Compound	Symmetry	System	Method	Remark	Energy of substitution [eV]
MgScTaO5	Amm2	F substituting for O (site 2 of 6), 1 in 30	r²SCAN	-	1.78
orthorhombic Sr2CuZn7 intermetallic	C222	Ni substituting for Zn (site 4 of 5), 1/21 substitution	GGA-PBEsol	-	0.19
cubic titanium phosphide (Ti4P3)	I-43d	Se substituting for P, 1/12 substitution	r²SCAN	-	0.76
alpha-V2O5	Pmmn	Mg substituting for V, 1 in 8	TM	doubtful: it includes the strain energy of another functional's geometry	5.62
rhombohedral cesium hexafluoroiodate(V) (CsIF6)	R-3	S substituting for F, 1/18 substitution	LDA	doubtful: it includes the strain energy of another functional's geometry	4.93
monoclinic calcium sulfide (Ca6S5)	C2/m	Sb substituting for S (site 3 of 3), 1/15 substitution	r2SCAN+D3(BJ)	-	3.17
tetragonal hafnium copper phosphide (Hf4CuP)	P4/mcc	Zn substituting for Cu, 1/4 substitution	SevenNet-0 (machine-learned potential)	-	-0.20
EuHCl	P4/nmm	La substituting for Eu, 1 in 8	GGA-PBEsol	-	0.83
Mg3RhPt2	P-3m1	Ca substituting for Mg (next to 4 Pt and 4 Rh), 1 in 24	r²SCAN	-	0.88
cubic Ni4CuIn intermetallic	F-43m	Ag substituting for Ni, 1/16 substitution	rSCAN	not the ground state; doubtful: it includes the strain energy of another functional's geometry	1.10
VIr6Rh	P4/mmm	Ta substituting for V, 1 in 4	GGA-PBEsol	-	-0.37
ZrTaIr2Si2	P21/m	Mo substituting for Ta, 1 in 4	GGA-PBEsol	-	0.70